Calculated properties

BiAgCs2Cl6 double perovskite (Fm-3m) by r2SCAN+rVV10, corrected for spin-orbit coupling → calculated direct gap Eg^dir 2.17 eV